amorphous Al2O3 with 7.2 OH/nm², MoOF4 adsorbed on a full inhibitor layer of (dimethylamino)trimethylsilane (bound by SiMe3(NMe2) + H* → SiC3H9* + C2H7N; 2.7 per nm²), less one molecule per cell,, 1.11 nm² surface unit cell by transition-state theory on rev-vdW-DF2//r2SCAN+rVV10 (remark: not checked against measurements; one patch of a glass that a learned potential made; the slab has a lower form; with estimated vibrations) => Arrhenius activation energy for molecular desorption (400 °C) 1.18 eV, lg(k_des/s⁻¹), molecular desorption, T = 250 °C 6.1, lg(k_des/s⁻¹), molecular desorption, T = 400 °C 8.7, lg(k_des/s⁻¹), molecular desorption, T = 550 °C 10.3
bare W(110) surface, (cyclopentadienyl)tris(dimethylamido)hafnium adsorbed on a full inhibitor layer of iodoethane (bound by EtI → C2H4* + I* + ½ H2; 2.7 per nm²), 1.48 nm² surface unit cell by transition-state theory on optB88-vdW//r2SCAN+rVV10 (remark: not checked against measurements; with estimated vibrations) => Arrhenius activation energy for molecular desorption (250 °C) 0.80 eV, lg(k_des/s⁻¹), molecular desorption, T = 150 °C 9.5, lg(k_des/s⁻¹), molecular desorption, T = 250 °C 11.4, lg(k_des/s⁻¹), molecular desorption, T = 350 °C 12.6
bare TiN(100) surface, WF6 adsorbed, 1.16 nm² surface unit cell by transition-state theory on rev-vdW-DF2//r2SCAN+rVV10 (remark: not checked against measurements) => Arrhenius activation energy for molecular desorption (250 °C) 2.84 eV, lg(k_des/s⁻¹), molecular desorption, T = 150 °C -15.9, lg(k_des/s⁻¹), molecular desorption, T = 250 °C -9.4, lg(k_des/s⁻¹), molecular desorption, T = 350 °C -5.0, lg(k_des/s⁻¹), molecular desorption, T = 450 °C -1.8
bare tetragonal W2N(001), of the β-Mo2N type, MoO2Cl2 adsorbed, 1.46 nm² surface unit cell by transition-state theory on r2SCAN+rVV10 (remark: not checked against measurements; the slab has a lower form) => Arrhenius activation energy for molecular desorption (250 °C) 6.85 eV, log10 of the desorption prefactor of the molecularly adsorbed species in s⁻¹ at 250 °C 19.5, lg(k_des/s⁻¹), molecular desorption, T = 150 °C -62.2, lg(k_des/s⁻¹), molecular desorption, T = 250 °C -46.5, lg(k_des/s⁻¹), molecular desorption, T = 350 °C -36.0, lg(k_des/s⁻¹), molecular desorption, T = 450 °C -28.3